ωB97M-V//ωB97X-D3(BJ) predicts that gas-phase decomposition of the Mg(OAc)2⁻ anion to OAc⁻ and neutral Mg(OAc) (remark: not checked against measurements; the ion is at best metastable) has a ΔE of dissociation at 0 K of 2.20 eV.

ωB97M-V//ωB97X-D3(BJ) predicts that the gas-phase dissociation VO(OMe)2⁻ → VO(OMe)⁻ + OCH3 (remark: not checked against measurements; unsure, as CCSD(T) disagrees) has a ΔE of dissociation at 0 K of 4.15 eV.

ωB97M-V//ωB97X-D3(BJ) gives the gas-phase dissociation MnH(CO)4⁻ → Mn(CO)4⁻ + H (remark: not checked against measurements; far from the other functionals; the double hybrid and the other functionals disagree) a ΔE of dissociation at 0 K of 2.89 eV.

ωB97M-V//ωB97X-D3(BJ) gives the unimolecular decomposition of the free AlH2(NiPr2) cation to H + AlH(NiPr2)⁺ (remark: not checked against measurements) a ΔE of dissociation at 0 K of 1.83 eV.

ωB97M-V//ωB97X-D3(BJ) predicts that the unimolecular decomposition of the free ZnH(CF3) cation to H + Zn(CF3)⁺ (remark: not checked against measurements) has a ΔE of dissociation at 0 K of 1.40 eV.

ωB97M-V//ωB97X-D3(BJ) predicts that the gas-phase dissociation AlMe2(OEt)⁺ → AlMe(OEt) + CH3⁺ (remark: not checked against measurements) has a ΔE of dissociation at 0 K of 4.37 eV.

ωB97M-V//ωB97X-D3(BJ) gives the gas-phase dissociation GeH3⁺ → GeH2⁺ (as loosely held pieces) + H (remark: not checked against measurements) a ΔE of dissociation at 0 K of 3.20 eV.

ωB97M-V//ωB97X-D3(BJ) predicts that the gas-phase dissociation ZrCl(NMe2)2⁻ → ZrCl(NMe2)⁻ + NMe2 (remark: not checked against measurements) has a ΔE of dissociation at 0 K of 3.51 eV.

ωB97M-V//ωB97X-D3(BJ) gives the removal of one neutral chlorine atom from a free, rearranged Nb(SiH3)Cl4⁺ ion to leave Nb(SiH3)Cl3⁺ (remark: not checked against measurements) a ΔE of dissociation at 0 K of 3.58 eV.

ωB97M-V//ωB97X-D3(BJ) predicts that the gas-phase dissociation Ti(NEt2)2⁻ → Ti(NEt2)⁻ + NEt2 (remark: not checked against measurements) has a ΔE of dissociation at 0 K of 3.06 eV.

ωB97M-V//ωB97X-D3(BJ) gives SrCl2⁺ → Cl⁺ + SrCl in the gas phase (remark: not checked against measurements) a ΔE of dissociation at 0 K of 8.66 eV.

ωB97M-V//ωB97X-D3(BJ) predicts that F atom loss from gas-phase CoF(OH)⁻ to give Co(OH)⁻ (remark: not checked against measurements) has a ΔE of dissociation at 0 K of 5.85 eV.